crystal	symmetry	functional	remark	formation energy referenced to the F-43m phases of AlAs and AlP [meV per atom]
Al4As3P	P-43m, No. 215	PBE	doubtful: it includes the strain energy of another functional's geometry	5.442
Al2AsP	P-4m2, No. 115	GFN1-xTB (tight binding)	-	-28.21